With r2SCAN+rVV10, we obtain for Cs5SeI3 in P63/mcm, no. 193 (remark: the crystal is unstable) a decomposition energy for loss of solid I of 3.34 eV per I atom.

Calculations on cesium tin iodide in Pnma, no. 62 with r2SCAN+rVV10 (remark: the crystal is unstable) yield a decomposition energy for loss of solid I of 0.84 eV per I atom.

With DFT-r2SCAN, we obtain for rubidium tin iodide in Pnma, no. 62 (species: I, start: crystal) a decomposition energy for loss of solid I of 0.82 eV per I atom and a first-step mass loss due to I release of 32.5 %.

With r2SCAN+rVV10, we obtain for Ba4SnI5 in C2/m, no. 12 (remark: the crystal is unstable) a decomposition energy for loss of solid I of 1.85 eV per I atom.

Calculations on RbSnIBr2 in P4/mbm, no. 127 with r2SCAN+rVV10 (remark: the crystal is unstable) yield a decomposition energy for loss of solid I of 0.49 eV per I atom.

Calculations on ScSeI in Pmmn, no. 59 with r2SCAN+rVV10 yield a decomposition energy for loss of solid I of 1.26 eV per I atom and a first-step mass loss due to I release of 12.6 %.

Calculations on ThTe2I2 in C2/m, no. 12 with r2SCAN+D4 yield a decomposition energy for loss of solid I of 0.72 eV per I atom.

Calculations on NbSeI3 in C2/c, no. 15 with r2SCAN+D4 yield a decomposition energy for loss of solid I of 0.16 eV per I atom.

With rev-vdW-DF2, we obtain for ordered In0.5Ga0.5I in Pmma, no. 51 a decomposition energy for loss of solid I of 0.77 eV per I atom.

With r2SCAN+rVV10, we obtain for PtI3Cl in Cc (species: I) a decomposition energy for loss of solid I of 0.10 eV per I atom and a first-step mass loss due to I release of 10.4 %.

Calculations on silver bismuth tetraiodide in Imma, no. 74 with r2SCAN+rVV10 (remark: the crystal is unstable) yield a decomposition energy for loss of solid I of 0.43 eV per I atom.

Calculations on Rb5Sn2I3 in C2, no. 5 with r2SCAN+rVV10 (remark: the crystal is unstable) yield a decomposition energy for loss of solid I of 3.29 eV per I atom.

With r2SCAN+rVV10, we obtain for Cs2Sr4I9 in P-1, no. 2 (remark: the crystal is unstable) a decomposition energy for loss of solid I of 2.87 eV per I atom.

Calculations on Cs5AuSeI2 in P4/nmm, no. 129 with r2SCAN+rVV10 (remark: the crystal is unstable) yield a decomposition energy for loss of solid I of 2.77 eV per I atom.

Calculations on Lu2I2Br in C2/m, no. 12 with r2SCAN+D4 (remark: the crystal is unstable) yield a decomposition energy for loss of solid I of 1.90 eV per I atom.

Calculations on La2SbI2 in P-3m1 with r2SCAN+D4 yield a decomposition energy for loss of solid I of 2.53 eV per I atom.

With r2SCAN+D4, we obtain for La2TeI2 in R-3m, no. 166 a decomposition energy for loss of solid I of 2.48 eV per I atom.

Calculations on Cs2Ta3I6Cl3 in C2/m, no. 12 with rev-vdW-DF2 (remark: the crystal is unstable) yield a decomposition energy for loss of solid I of 0.57 eV per I atom.